Simulation summary

PET-OMat-S (machine-learned potential) run on Ta₂HfVC₃ (Cm) finished: formation energy from the elements = -0.68 eV per atom
r²SCAN run on TiFePt₂ (I4/mmm) finished: total magnetic moment per atom = 0.67 μB per atom
GGA-PBEsol run on ZrAu₂Al (P6₃/mmc), -2.4% biaxial strain parallel to (0001) finished: V/N = 17.7 A^3/atom
PET-MAD-S 1.6+D3(BJ) (machine-learned potential) run on Mg₂HfGeO₆ (R3) finished: V/N = 10.4 A^3/atom
PET-MAD-S 1.6 (machine-learned potential) run on Ta₄ZrC₄ (I4/m) finished: formation energy from the elements = -0.79 eV per atom
PET-OMat-S (machine-learned potential) run on Li₂NbVS₄ (P6̄m2), in the Li₂NbVSe₄ lattice finished: C44 = 17.37 GPa, isotropic Poisson ratio (VRH) = 0.036, longitudinal sound speed in the polycrystalline material = 4.209 km s⁻¹, polycrystalline transverse sound velocity = 2.920 km s⁻¹, θ_D from the mean sound velocity = 362.1 K
r²SCAN run on LaAuInGa₂ (Imm2) finished: formation energy from the elements = -0.69 eV per atom
GGA-PBEsol run on V5In (Cmmm) finished: calculated electronic band gap = 0.00 eV
PBEsol+SOC run on TiTaCr4 (F-43m) finished: calculated electronic band gap = 0.00 eV
PBEsol+SOC run on MnFe (Pm3̄m) finished: density of states within about 0.2 eV of the Fermi energy = 1.151 states/eV per atom, maximum spin magnetic moment on a single atom = 1.625 Bohr magnetons, maximum on-site orbital magnetic moment (absolute value) = 0.033 Bohr magnetons, total energy with respect to the CuPt structure type = 60.71 meV atom⁻¹
r2SCANh run on BiOF (R-3m), +1.5% shear strain between [1-100] and [0001] finished: calculated electronic band gap = 4.24 eV [experiment: unstrained BiOF (P4/nmm): band gap 3.6 eV (direct)]
r²SCAN run on MgLaPd (P-62m) finished: formation energy from the elements = -0.68 eV per atom